Formula & Symmetry & System & Theory & Relative energy per 32-atom cell (above its spin state with moments of up to 1.74 μB that sum to 5.08 μB) [eV] \\
\hline
Co-Al compound CoAl & No. 221 & free-standing 1.27 nm diameter [100] nanowire, 32 atoms per repeat, as Al16Co16, in a competing spin state with moments of up to 1.74 μB that sum to 5.3 μB & r2SCAN on rescaled PBEsol geometries & -0.002 \\